According to DFT (r2SCAN), IrSrBa₃O₆ [R-3c] has an effective valence band density of states (300 K) of 9.3e+19 per cm³, an E(VB) − E(VB−1) in the spin channel of the valence-band maximum of 0.02 eV and an energy separation between the spin-up and spin-down valence-band maxima of 0.16 eV.
According to r2SCAN+U, columbite-type nickel metavanadate [Pbcn] has an effective valence band density of states (300 K) of 2.7e+20 per cm³, an E(VB) − E(VB−1) in the spin channel of the valence-band maximum of 0.00 eV and an energy separation between the spin-up and spin-down valence-band maxima of 0.12 eV.
According to DFT (r2SCAN), PbLi₂NaF₈ [P2/m] has an effective valence band density of states (300 K) of 1.9e+20 per cm³, an E(VB) − E(VB−1) in the spin channel of the valence-band maximum of 0.14 eV and an energy separation between the spin-up and spin-down valence-band maxima of 0.36 eV.
At the r2SCAN+rVV10 level, NaUSb2S6 [R3] shows an effective valence band density of states (300 K) of 4e+20 per cm³, an E(VB) − E(VB−1) in the spin channel of the valence-band maximum of 0.07 eV and an energy separation between the spin-up and spin-down valence-band maxima of 0.03 eV.
At the r2SCAN+U level, CmVO₃ [Pnma] shows an effective valence band density of states (300 K) of 1.2e+20 per cm³, an E(VB) − E(VB−1) in the spin channel of the valence-band maximum of 0.02 eV and an energy separation between the spin-up and spin-down valence-band maxima of 1.50 eV.
According to DFT (r2SCAN), ZnAgBaF₆ [C2] has an effective valence band density of states (300 K) of 6.6e+20 per cm³, an E(VB) − E(VB−1) in the spin channel of the valence-band maximum of 0.67 eV and an energy separation between the spin-up and spin-down valence-band maxima of 0.20 eV.
At the r2SCAN+U level, Cr₂FeSrO₈ [C2/m] shows an effective valence band density of states (300 K) of 7e+20 per cm³, an E(VB) − E(VB−1) in the spin channel of the valence-band maximum of 1.95 eV and an energy separation between the spin-up and spin-down valence-band maxima of 1.51 eV.
At the r2SCAN+U level, CrAuF₆ [R-3] shows an effective valence band density of states (300 K) of 1e+21 per cm³, an E(VB) − E(VB−1) in the spin channel of the valence-band maximum of 0.00 eV and an energy separation between the spin-up and spin-down valence-band maxima of 0.27 eV.
According to r2SCAN+U, CrCoAgF₆ [P-31c] has an effective valence band density of states (300 K) of 4.5e+20 per cm³, an E(VB) − E(VB−1) in the spin channel of the valence-band maximum of 0.00 eV and an energy separation between the spin-up and spin-down valence-band maxima of 0.07 eV.
At the r2SCAN+U level, NiAgNa₂O₄ [P2/m] shows an effective valence band density of states (300 K) of 7.5e+19 per cm³, an E(VB) − E(VB−1) in the spin channel of the valence-band maximum of 0.40 eV and an energy separation between the spin-up and spin-down valence-band maxima of 0.05 eV.
According to r2SCAN+U, YTiF6 [Immm] has an effective valence band density of states (300 K) of 6.7e+20 per cm³.
According to r2SCAN+rVV10, Cs₂LiCmCl₆ [Fm-3m] has an effective valence band density of states (300 K) of 6.1e+20 per cm³, an E(VB) − E(VB−1) in the spin channel of the valence-band maximum of 0.00 eV and an energy separation between the spin-up and spin-down valence-band maxima of 0.45 eV.
According to r2SCAN+U, Ti₇Fe₉O₂₄ [P1] has an effective valence band density of states (300 K) of 6.8e+20 per cm³, an E(VB) − E(VB−1) in the spin channel of the valence-band maximum of 0.02 eV and an energy separation between the spin-up and spin-down valence-band maxima of 1.09 eV.
At the r2SCAN+U level, VP2O7 [P21] shows an effective valence band density of states (300 K) of 1.2e+20 per cm³, an E(VB) − E(VB−1) in the spin channel of the valence-band maximum of 0.07 eV and an energy separation between the spin-up and spin-down valence-band maxima of 1.09 eV.
At the DFT (r2SCAN) level, WVCu₆Se₈ [F-43m] shows an effective valence band density of states (300 K) of 1.7e+20 per cm³, an E(VB) − E(VB−1) in the spin channel of the valence-band maximum of 1.12 eV and an energy separation between the spin-up and spin-down valence-band maxima of 0.99 eV.
According to r2SCAN+U+rVV10, KNiScCl6 [P312] has an effective valence band density of states (300 K) of 4.8e+20 per cm³, an E(VB) − E(VB−1) in the spin channel of the valence-band maximum of 0.00 eV and an energy separation between the spin-up and spin-down valence-band maxima of 0.25 eV.